Simulation summary

Bi2O2Se (I4/mmm), (103) surface
functional: r²SCAN
E_surf: 0.47 J/m^2

ordered HgSe₀.₇₅S₀.₂₅ (R3m)
functional: r²SCAN
bulk modulus K: 52 GPa

Sc₂Co₃Cu (022̄1) surface (R3̄m)
functional: r²SCAN
work function Φ: 3.82 eV

CdClF (R3̄m)
functional: r2SCAN+rVV10, averaged at 300 K
avg. mh*: 3.13 m_0

Sc₂AsS (I4₁/amd)
functional: r²SCAN
modulus of rigidity (G): 66 GPa
E: 161 GPa

Cu₄HfTe₄ (P4̄3m)
functional: r²SCAN
volume: 24.8 Å^3/atom

WS2 (R3m)
functional: full matrix elements in PBEsol, on HSE06's bands
electron mobility calculated with full electron–phonon matrix elements: 1400 cm²/(V s)
μh from full matrix elements: 810 cm²/(V s)

ordered RuSe₀.₅S₁.₅ (P2₁)
functional: strained cells' levels (r2SCAN, without spin-orbit coupling)
electron deformation potential: 0.6 eV

ordered MgSe₀.₂S₀.₈ (I4/m), temperature: 300
functional: r2SCAN+rVV10
lattice contribution to the c-axis thermal conductivity at 300 K from Boltzmann transport theory at the r2SCAN level: 7.82 W/(m K)

BaCu(PO₄)F (P2₁2₁2₁)
functional: r2SCAN+U
E_f: -2.66 eV/atom

Ru₂Si (Pnma)
functional: isotropic Eliashberg theory in r2SCAN
isotropic Migdal–Eliashberg critical temperature: 0.8 K

TbBr (R-3m)
functional: optB86b-vdW
remark: 4f moments left out
net magnetic moment μ: 0.00 Bohr magnetons per atom

Ge₃P₄ (P4̄3m)
functional: r2SCANh
theoretical Eg^dir: 0.90 eV
theoretical band gap including spin-orbit coupling: 0.86 eV
density: 3.99 g/cc
energy relative to competing phases: 49 meV/atom

Ba₄Nb₂WO₁₂ (R3̄m)
functional: r²SCAN
modulus of rigidity (G): 57 GPa
E: 146 GPa

Rh4ZnSi2 (P4/mmm)
functional: r²SCAN
theoretical VBM–CBM gap: 0.00 eV

Sr3Cu2Si3 (Amm2)
functional: r²SCAN
modulus of rigidity (G): 21 GPa
E: 53 GPa

SrGe(BO₃)₂ (R3̄)
functional: HSE06
theoretical Eg^dir: 6.87 eV
density: 4.26 g/cc
energy relative to competing phases: 26 meV/atom

Li₄Ca₃Si₂N₆ (C2/m), temperature: 300, mass of: Ca, mass: 7.0
functional: Boltzmann equation in the hybrid HSE06, with Ca's mass set to 7
coherence fraction κC/κL at 300 K (HSE06 phonon BTE, one element's mass changed): 10.39 %
4ph share of the total scattering rate of heat-carrying phonons at 300 K (HSE06 phonon BTE, mass substitution on one element): 9.9 %
phonon mean free path at 50% cumulative lattice thermal conductivity at 300 K (BTE, HSE06, one element's mass changed): 23.8 nm
a-axis phonon thermal conductivity κph at T = 300 K from HSE06 Boltzmann transport with one element's mass artificially changed: 7.09 W/(m K)
b-axis lattice thermal conductivity κ_lat at 300 K with mass substitution on one element (HSE06, phonon BTE): 6.80 W/(m K)
c-axis κL at 300 K (HSE06, phonon BTE, one element's mass modified): 6.77 W/(m K)

KCuThS3 (Cmcm), (010) surface
functional: r²SCAN
E_surf: 0.31 J/m^2

Sr₄Mn₃O₁₀ (Cmce)
functional: r2SCAN+U
net magnetic moment μ: 0.00 Bohr magnetons per atom

defect chalcopyrite CdGa2Te4 (I-4)
functional: an optimally tuned hybrid (PBE-based, with a spin-orbit correction)
offset of the lowest direct gap above the band gap, calculated with the optimally tuned hybrid: 0.00 eV

BiSbTe₂ (P3m1)
functional: rev-vdW-DF2
E_f: -0.12 eV/atom

Ho₃GaO₆ (R3̄), temperature: 300
functional: Boltzmann equation in PET-OMat, on a structure that the potential relaxed and DFT didn't
average lattice thermal conductivity at 300 K from the Boltzmann transport equation with a machine-learned potential: 6.86 W/(m K)
maximum directional lattice thermal conductivity κ_lat at T = 300 K (BTE with MLIP force constants): 7.14 W/(m K)
lattice thermal conductivity along the least conductive direction at 300 K (BTE, machine-learned potential): 6.29 W/(m K)
anisotropy factor κ_lat(max)/κ_lat(min) at T = 300 K from the BTE with MLIP force constants: 1.14
mean phonon thermal conductivity κph at 300 K for isotopically pure material (Boltzmann transport, machine-learned force field): 6.86 W/(m K)
MLIP-BTE average phonon linewidth normalized by frequency at 300 K: 2.49 %

TiNi₃Al₂ (P3̄m1), spin-orbit: if heavy
functional: anisotropic Eliashberg theory in r2SCAN
Tc (anisotropic Eliashberg, r2SCAN, any SOC correction included): 0.0 K